Sr2CaMoO6 (Fm-3m), at 8 GPa; GLLB-SC (remark: doubtful); harmonic mean of the directional hole effective masses 1.644 m₀
Hf$_{2}$SSe$_{2}$Te (P3m1), [11$\bar{2}$0]–[0001] shear strain: +2.25%; PBE (remark: doubtful); density of states within about 0.2 eV of the Fermi energy 0.142 states/eV per atom
intermetallic Co$_{3}$Pd (Imm2), ferromagnetic (100) planes stacked antiferromagnetically; PBE; mass density 9.615 g/cc; mean nearest-neighbour (NN) spacing 2.500 Å
CsPbBr$_{2}$I (P4/mmm); PBE+D3; average volume per atom 45.2 Å3/atom
MgZnO2 (R-3m); rigid-ion Morse (force field) (remark: without LO-TO splitting); highest phonon wavenumber at q = 0 (without LO–TO splitting) 706 cm⁻¹
GeSiO$_{4}$ (C222$_{1}$), under uniaxial strain of -1% in the [001] direction; PET-OMAD-S (machine-learned potential); strain energy per atom 0.187 meV/atom; uniaxial tensile stress (negative in compression) -0.387 GPa
YScGaN3 (Cm), -1% biaxial strain in the (001) plane; PBEsol; unit-cell parameter a 14.18 Å; b 3.177 Å; unit-cell edge length c 6.372 Å; mass density 5.824 g/cc; mean nearest-neighbour (NN) spacing 2.145 Å; minimum distance from Ga to its nearest neighbors 2.014 Å
B2 MgAu (Pm$\bar{3}$m); PW91; B$_{0}$ 99 GPa
MgCdZn2Se4 (Pm), -0.8% biaxial strain in the (001) plane; PBE; unit-cell parameter a 6.823 Å; b 4.143 Å; unit-cell edge length c 7.276 Å; mass density 4.710 g/cc; mean nearest-neighbour (NN) spacing 2.516 Å; minimum distance from Zn to its nearest neighbors 2.469 Å
intermetallic Cu$_{2}$CoPtAl$_{4}$ (Cmmm); PBEsol; magnetic moment per atom 0.07 μB/atom
lithium tantalum niobium oxide (Li$_{2}$TaNbO$_{6}$) (R3), under uniaxial strain of +1% in the [0001] direction; PBE; harmonic mean of the directional hole effective masses 1.868 m₀; strain energy per atom 0.621 meV/atom; uniaxial tensile stress (negative in compression) 1.867 GPa
cubic perovskite CsCaF3 (Pm-3m); r2SCAN; ε$_{s}$ 8.1
Sr$_{2}$NF (R$\bar{3}$m); PBE; ε$_{s}$ 25.4
copper iron tin selenide (Cu$_{2}$FeSnSe$_{4}$) (Fmm2), -2.4% (100) biaxial strain; MACE-MPA-0 (machine-learned potential); strain energy per atom 7.349 meV/atom; average in-plane normal stress (+ tensile, − compressive) -2.070 GPa
Cd$_{4}$Te$_{3}$Se (P$\bar{4}$3m), +3% (111) biaxial strain; PBE+D3(BJ); calculated VBM–CBM gap 0.39 eV
B$_{2}$NP (P$\bar{3}$m1); r2SCAN; density of states within about 0.2 eV of the Fermi energy 0.092 states/eV per atom
gallium aluminum antimonide (GaAlSb$_{2}$) (R3m), [1$\bar{1}$00]–[11$\bar{2}$0] shear strain: +3.38%; r2SCAN (remark: without LO-TO splitting); highest phonon wavenumber at q = 0 (without LO–TO splitting) 321 cm⁻¹
AlB$_{7}$Sb$_{8}$ (P$\bar{6}$m2); LDA; density of states within about 0.4 eV of the Fermi energy 0.317 states/eV per atom
tungsten molybdenum nitride (WMoN$_{2}$) (P3m1); LDA; unit-cell parameter a 2.825 Å; unit-cell edge length c 11.35 Å; mass density 13.04 g/cc; mean nearest-neighbour (NN) spacing 2.138 Å; minimum distance from N to its nearest neighbors 2.116 Å; longest N bond length in the first coordination shell 2.218 Å
tin germanide (SnGe) (Cm), -1% (001) biaxial strain; PET-OMat-S (machine-learned potential); average volume per atom 23.8 Å3/atom
strontium ruthenium titanium oxide (Sr$_{2}$RuTiO$_{6}$) (P4/mmm), +1.6% (001) biaxial strain; TPSS; density of states within about 0.2 eV of the Fermi energy 0.351 states/eV per atom; near-E$_{F}$ spin polarization 16.60 %
RuNiCu2 (Cm), +2% biaxial strain in the (100) plane; r2SCAN; magnetic moment per atom 0.30 μB/atom
Mo$_{4}$S$_{3}$Se$_{5}$ (P3m1), P3m1-ordered, unlike-pair fraction 25%; HSE06@PBE; calculated VBM–CBM gap 0.86 eV
Ti$_{5}$C$_{2}$N$_{3}$ (R$\bar{3}$m); PBE; density of states within about 0.2 eV of the Fermi energy 0.318 states/eV per atom
indium gallium scandium nitride (In$_{2}$GaScN$_{4}$) (I$\bar{4}$), +0.8% (100) biaxial strain; PBEsol; strain energy per atom 0.742 meV/atom; average in-plane normal stress (+ tensile, − compressive) 1.117 GPa
hafnium zirconium oxide (Hf$_{3}$ZrO$_{8}$) (Amm2); r2SCAN; mass density 9.472 g/cc; mean nearest-neighbour (NN) spacing 2.055 Å; unit-cell parameter a 3.572 Å; b 7.141 Å; unit-cell edge length c 10.37 Å; avg. NN distance at the Zr site (4 neighbors) 2.070 Å
B1 AlN; PET-MAD-S 1.6 (machine-learned potential); B$_{0}$ 230 GPa [experiment: bulk modulus = 221 GPa (rock-salt, high-pressure phase, zero-pressure value, energy-dispersive XRD)]
niobium molybdenum nitride (NbMoN$_{2}$) (P$\bar{3}$m1), under uniaxial strain of -1.5% in the [0001] direction; PET-OMAD-S (machine-learned potential); average volume per atom 10.1 Å3/atom
NiAs-type VP (P6$_{3}$/mmc); PBE; density of states within about 0.4 eV of the Fermi energy 0.611 states/eV per atom
cesium yttrium silver chloride (Cs$_{2}$YAgCl$_{6}$) (Fm$\bar{3}$m), -2% (001) biaxial strain; PET-OMAD-S (machine-learned potential); strain energy per atom 3.880 meV/atom; average in-plane normal stress (+ tensile, − compressive) -1.119 GPa
cadmium vanadium oxide (CdVO$_{3}$) (Cmmm); PBEsol; highest spin magnetic moment among all atomic sites 1.019 Bohr magnetons; energy relative to the Cmcm phase 305.6 meV/atom
Cd$_{2}$SeTe (R3m); MACE-MPA-0 (machine-learned potential); average volume per atom 33.4 Å3/atom